According to r²SCAN+rVV10, interstitial Cu in zinc-blende InAs (F-43m) has a Q_Bader(Cu), q = +1 of 0.20 e.

At the r²SCAN+rVV10 level, copper substituting for germanium in α-GeSe (Pnma, orthorhombic) shows a Q_Bader(Cu), q = -1 of 0.37 e.

According to r²SCAN+rVV10, copper at an interstitial site in rhombohedral Bi2Te3 (R-3m, rhombohedral) has a Q_Bader(Cu), q = +1 of 0.21 e.

At the r²SCAN level, copper at an interstitial site in ordered Hf0.5Zr0.5O2 (Cmmm, orthorhombic) (remark: this charge state isn't settled) shows a Q_Bader(Cu), q = +3 of 1.35 e.

At the r²SCAN level, copper at an interstitial site in C-type Y2O3 shows a Q_Bader(Cu), q = +3 of 1.15 e, a Q_Bader(Cu), q = +2 of 0.96 e and a Q_Bader(Cu), q = +1 of 0.54 e.

At the r²SCAN+rVV10 level, a top Cu atom (originally bonded to 4 Cl) carrying 1 CO on CuCl2(001) (1.67 nm² cell) (remark: a lower magnetic state may exist; an electron also moves, which the equation doesn't show; its electronic state is in doubt) shows a Bader partial charge on the copper atom of 0.82 e, a total net charge on the ligands (Bader) of -0.03 e, an outward displacement of the Cu atom of 2.17 Å, a d_min(Cu–surface) of 2.27 Å and a number of bonds anchoring the copper atom to the surface that remain of 3.

According to r²SCAN, copper substituting for hafnium in Hf1 O2 (Pca2_1, orthorhombic) has a Q_Bader(Cu), q = +4 of 1.39 e, a Q_Bader(Cu), q = +3 of 1.36 e, a Q_Bader(Cu), q = +1 of 1.44 e, a Q_Bader(Cu), q = -1 of 1.44 e, a Q_Bader(Cu), q = -2 of 1.24 e and a Q_Bader(Cu), q = -3 of 0.74 e.

According to r²SCAN+rVV10, a top Cu atom (originally bonded to 3 I) carrying 2 CO on (110) CuI surface (A = 1.52 nm² per surface cell) (remark: a state may be metastable; includes a rearrangement of the surface) has a Bader partial charge on the copper atom of 0.56 e, a total net charge on the ligands (Bader) of -0.27 e, an outward displacement of the Cu atom of 1.19 Å, a d_min(Cu–surface) of 2.57 Å and a number of bonds anchoring the copper atom to the surface that remain of 1.

According to r²SCAN+rVV10, copper at an interstitial site in ordered In0.75Al0.25As (P-43m, cubic) (alloy with an ordered atomic arrangement) has a Q_Bader(Cu), q = +1 of 0.26 e.

According to r²SCAN, copper substituting for zirconium in monoclinic ZrO2 (P2_1/c, monoclinic) (remark: this charge state isn't settled) has a Q_Bader(Cu), q = -1 of 1.45 e.

According to r²SCAN, copper substituting for lithium in ferroelectric LiNbO3 has a Q_Bader(Cu), q = +4 of 1.58 e, a Q_Bader(Cu), q = +3 of 1.52 e, a Q_Bader(Cu), q = +2 of 1.48 e, a Q_Bader(Cu), q = +1 of 1.26 e and a Q_Bader(Cu), q = 0 of 0.84 e.

According to r²SCAN, copper at an interstitial site in wurtzite GaN has a Q_Bader(Cu), q = +1 of 0.47 e.

At the r²SCAN level, interstitial Cu in bixbyite In2O3 (Ia-3) shows a Q_Bader(Cu), q = +3 of 1.21 e, a Q_Bader(Cu), q = +2 of 1.03 e and a Q_Bader(Cu), q = +1 of 0.61 e.

According to r²SCAN, copper substituting for titanium in tetragonal BaTiO3 (remark: the perfect host is probably unstable at 0 K) has a Q_Bader(Cu), q = -1 of 1.42 e, a Q_Bader(Cu), q = -2 of 1.23 e and a Q_Bader(Cu), q = -3 of 0.87 e.

According to r²SCAN+rVV10, the added Cu atom (originally bonded to 3 Cu) carrying 1 Br on Cu(111) with an adatom (1.37 nm² cell) has a Bader partial charge on the copper atom of 0.23 e, an outward displacement of the Cu atom of -0.02 Å, a d_min(Cu–surface) of 2.36 Å and a number of bonds anchoring the copper atom to the surface that remain of 3.

According to r²SCAN+rVV10, copper substituting for tungsten in 2H-WSe2 has a Q_Bader(Cu), q = +1 of 0.50 e, a Q_Bader(Cu), q = 0 of 0.48 e, a Q_Bader(Cu), q = -1 of 0.49 e and a Q_Bader(Cu), q = -2 of 0.49 e.